DFT results

PBEsol run on AsSbSTe2 (Cm, #8), on the lattice of InSbSTe2 finished: nearest-neighbor distance averaged over all atoms = 2.684 angstrom, avg. NN distance at the As site (6 neighbors) = 2.962 angstrom
PBEsol run on Sn3Pb3S4Se2 (C2/m, #12) finished: volume per atom = 25.5 A^3/atom
r2SCAN run on RbFeCl3 (Pm-3m) finished: calculated band gap E_g = 0.00 eV
HISS run on intermetallic Au2CoSn (F-43m, #216) finished: calculated band gap E_g = 0.00 eV
HISS run on AgGaS2 (R-3m) finished: calculated band gap E_g = 2.13 eV; vs experiment: AgGaS2 (phase not stated): band gap 2.7 eV (direct)
r2SCAN run on CdCaPH (P6_3mc, #186), +2% biaxial strain in the (0001) plane finished: volume per atom = 19.5 A^3/atom
PBEsol run on lead cobalt niobium oxide (Pb2CoNbO6) (Fm-3m, #225) (remark: doubtful: two programs disagree under PBEsol) finished: calculated minimum direct band gap = 0.620 eV
PBEsol run on YAlPAs (Cm) finished: volume per atom = 22.6 A^3/atom